DFT results

compound & space group & system & method & mean transverse strain [%] \\
\hline
ordered Ba$_{0.8}$Sr$_{0.2}$Te & R$\bar{3}$m & +3.6% axial strain in the [0001] direction & HSE06 & -1.102 \\
ZnHfN2 & P3m1 & +1.5% uniaxial strain along [0001] & r²SCAN & -0.263 \\
1T-tin(IV) selenide & P$\bar{3}$m1 & +0.75% axial strain in the [1$\bar{1}$00] direction & r²SCAN+D3(BJ) & -0.209 \\
ordered In$_{0.4}$Ga$_{0.2}$Al$_{0.4}$N & R3m & +1% axial strain in the [1$\bar{1}$00] direction & r²SCAN & -0.258 \\
4H-zinc sulphide & P6$_3$mc & +1% axial strain in the [11$\bar{2}$0] direction & r²SCAN & -0.292 \\
AgAlO2 & P63/mmc & +0.75% uniaxial strain along [1-100] & r²SCAN & -0.134 \\
NiAs-type aluminum arsenide & P6$_3$/mmc & -1% axial strain in the [0001] direction & r²SCAN & 0.241 \\
Bi1 Ge1 Te3 & R$\bar{3}$ & +4.5% axial strain in the [1$\bar{1}$00] direction & r²SCAN+D3(BJ) & -1.509 \\
ilmenite zinc metastannate & - & +3.6% axial strain in the [0001] direction & HSE06 & -0.663 \\
Cu1 Ni2 Ru1 & P$\bar{6}$m2 & -1.5% axial strain in the [1$\bar{1}$00] direction & r²SCAN & 0.503 \\
In5NP4 & R3m & +3% uniaxial strain along [0001] & r²SCAN & -0.715 \\
Al2 As2 In1 P1 & I$\bar{4}$m2 & -3% axial strain in the [110] direction & r²SCAN & 1.058 \\